compound, symmetry, case, functional, remark, result
orthorhombic La6Pd3ZnSn2, Amm2, -, r²SCAN, -, shear modulus of elasticity 13 GPa; modulus of elasticity in tension 36 GPa
Ba2CdZnTe4, I-42m, (100) surface, r2SCAN+rVV10, -, surface energy σ 0.5 J m⁻²
LiCu2AsS4, I-42m, -, HSE06, -, E_f -0.5 eV per atom
tetragonal Hg3Te2Se, P4_2/mmc, -, r2SCAN+rVV10, -, total magnetic moment per atom 0.0 μB per atom
orthorhombic GaAl2BO6(121) surface, Pnma, -, r²SCAN, -, surface energy σ 1.6 J m⁻²
LuInSe2, R-3m, (0001) surface, r2SCAN+rVV10, -, VBM depth below vacuum 4.4 eV
Re2AlGe, P4mm, -, r²SCAN, -, E_f -0.1 eV per atom
LaGeSe3, R-3, (0001) surface, r2SCAN+rVV10, -, VBM depth below vacuum 6.3 eV
orthorhombic CsKGa2O(BO3)2, C222_1, -, r²SCAN, -, shear modulus of elasticity 8 GPa; modulus of elasticity in tension 22 GPa
monoclinic Cu15V9O32, C2/m, "neutral oxygen vacancy defect, O-rich growth conditions", r²SCAN, -, ΔEf 3.4 eV
rhombohedral Ba4NiO6(21-31) surface, R-3c, non-spin-polarized, r2SCAN+rVV10, may be polar, surface energy σ 1.1 J m⁻²
trigonal LiTi3O4, P-31m, -, r²SCAN, -, E_f -2.7 eV per atom